DFT results

Si3B3P3H16 (I2_12_12_1) by r2SCAN meta-GGA → electronic contribution to the dielectric constant from r2SCAN 1.55
NbGe3 (Cmcm) by r2SCAN meta-GGA → density ρ 7.46 g/cm^3, energy relative to the most stable decomposition products 274 meV/atom, cohesive energy 4.49 eV atom⁻¹, density of states at the Fermi level 0.47 per eV per atom
Ga2PtPd3Sc2(011) (Pmc2_1) by r2SCAN meta-GGA → surface energy σ 1.39 J/m²
Au3YO6 (C2/c) by r2SCAN meta-GGA → density ρ 9.55 g/cm^3, energy relative to the most stable decomposition products -9 meV/atom, cohesive energy 4.26 eV atom⁻¹
MnLi2O2(111) (I-42d) by r2SCAN meta-GGA (remark: perhaps lowered by a distortion) → surface energy σ 0.53 J/m²
PtSrAs2O5 (Pnma) by r2SCAN meta-GGA → density ρ 5.45 g/cm^3, energy relative to the most stable decomposition products 39 meV/atom, cohesive energy 4.77 eV atom⁻¹
TaBF8 (P-1) by r2SCAN+rVV10 → net magnetization 0.00 μB per atom
NiIn2 (Fm-3m) by r2SCAN meta-GGA → net magnetization 0.00 μB per atom
Ga2CuO4 (I4_1/amd) by r2SCAN+U → net magnetization 0.00 μB per atom
SeO (C2) by r2SCAN+rVV10 → calculated band gap Eg 1.95 eV
Rh2Si (Fm-3m) by DFT (PBEsol) → ΔHf -0.69 eV atom⁻¹
SbSiSe4 (P-1) by r2SCAN+rVV10 → ΔHf -0.34 eV atom⁻¹
Cd4Hg3Te6I2 (Cm) by G0W0 with spin-orbit coupling → calculated band gap Eg 1.43 eV
ZrInTbS5 (C2/m) by r2SCAN+rVV10 → average volume per atom 22.0 A^3/atom
Bi2GeSb2Te4 (P-3m1) by r2SCAN+D4 → ΔHf -0.14 eV atom⁻¹
Cu5YS4 (P2_1/c) by r2SCAN+rVV10 → average volume per atom 16.6 A^3/atom